DFT results

K₃Ce₂PaS₆ (potassium cerium protactinium sulfide) (C2/m) by r2SCAN+rVV10 → E_form -2.00 eV/atom
Mg-In-Sn compound Mg₃In₄Sn₂ (C2/c) by r²SCAN → E_form -0.04 eV/atom
La-Mg-Sn compound LaMgSn (Pnma) by r²SCAN → E_form -0.70 eV/atom
Cu₂C₄N₂H₄SI₂ (P-1) by r2SCAN+rVV10 → E_form -0.08 eV/atom
Ca8 Sb5 Te1 (I-4) by r2SCAN+rVV10 → E_form -1.31 eV/atom
Ag3Au2Sn (Fddd) by r²SCAN → E_form -0.03 eV/atom
F2 Mn3 Np1 O6 (C2/m) by r2SCAN+U → E_form -2.56 eV/atom
La-Mg-Ag compound La₂Mg₃Ag₉ (C222) by r²SCAN → E_form -0.26 eV/atom
Sc3Hf (Imm2) by r²SCAN → E_form 0.04 eV/atom
Ni-Pt-In compound NiPt₉In₂ (P4/mmm) by r²SCAN → E_form -0.30 eV/atom
Ce-Co-Ga compound Ce₈CoGa₃ (P6₃mc) by r²SCAN → E_form -0.34 eV/atom
Ca-Zn-Ga compound Ca₄Zn₃Ga (R-3m) by r²SCAN → E_form -0.30 eV/atom
Ti2Pd2Cu2InAl (P-4m2) by r²SCAN → E_form -0.49 eV/atom
ZnRuCl₆ (zinc ruthenium chloride) (C2/m) by r2SCAN+rVV10 → E_form -0.99 eV/atom
Sr₈Rh₃RuO₁₆ (strontium rhodium ruthenium oxide) (I-4) by r²SCAN → E_form -2.27 eV/atom
Ti-Ta-Mo-Co compound TiTaMoCo (P4mm) by r²SCAN → E_form -0.19 eV/atom
F11 O1 V3 (P1) by r2SCAN+U+rVV10 → E_form -2.85 eV/atom
La-Ag-Au compound La₂AgAu (Pmn2₁) by r²SCAN → E_form -0.58 eV/atom
Li₄Co₅SnO₁₂ (lithium cobalt tin oxide) (C2/m) by r2SCAN+U → E_form -1.58 eV/atom
CsRbSrF₄ (cesium rubidium strontium fluoride) (I4mm) by r²SCAN → E_form -3.41 eV/atom
Mo₃MnB₃ (molybdenum manganese boride) (Cmcm) by r²SCAN → E_form -0.45 eV/atom
Ni-Rh-Sn compound NiRhSn₂ (Pmc2₁) by r²SCAN → E_form -0.31 eV/atom
Co-Pd-Pt compound Co₂Pd₉Pt (P4/mmm) by r²SCAN → E_form -0.01 eV/atom
Mg₂CoSi₂ (magnesium cobalt silicide) (C2/m) by r²SCAN → E_form -0.24 eV/atom